Calculated properties

OH-terminated amorphous HfO2 (6.7 OH nm⁻²), reaction [CH3S]* + HfCl4 → Cl* + [CH3S]HfCl3 at a full inhibitor layer of methanethiol (bound by MeSH + OH* → CH3S* + H2O; 3.3 per nm²), surface cell area 1.19 nm²
functional: optB88-vdW//r2SCAN+rVV10
remark: not checked against measurements; one patch of a glass that a learned potential made
ΔE_r for non-interacting reactants going to non-interacting products: 0.11 eV

bare C54-phase TiSi2(001), reaction Hf(MeCp)2Me(OMe) → Hf(MeCp)2Me* + OMe* (Hf(MeCp)2Me(OMe) = methoxo(methyl)bis(methylcyclopentadienyl)hafnium), surface cell area 1.57 nm², p = 10 Pa
functional: transition-state theory on r2SCAN+rVV10
remark: this method missed its lab check on sticking probabilities; a lower, reacted state exists; the saddle may be that of another motion; the slab has a lower form
lg(A/s⁻¹) for the forward reaction of the adsorbed reactant, T = 250 °C: 12.6
lg(k/s⁻¹) for the reaction starting from the adsorbed state, 250 °C: 10.6

NH-terminated TiN(111) (a full NH monolayer on the sites of the next N layer), reaction N-H* + MoF6 → N-MoF5* + HF, surface cell area 0.93 nm²
functional: r2SCAN+rVV10
d_Mo-N (new bond, product state): 1.96 angstrom

clean NiAl(110), reaction Hf(NMe2)4 → Hf(NMe2)3* + NMe2* (Hf(NMe2)4 = tetrakis(dimethylamido)hafnium) at a full inhibitor layer of butanethiol (bound by BuSH → C4H9S* + ½ H2; 6.5 per nm²), surface cell area 0.92 nm²
functional: r2SCAN+rVV10
remark: a surface atom is drawn up, over an unknown barrier; an inhibitor lifts off the surface, over an unknown barrier; an unconfirmed saddle; includes a rearrangement of the surface
reacting Hf-N distance at the transition state: 2.82 angstrom
reacting N-Ni distance at the transition state: 1.80 angstrom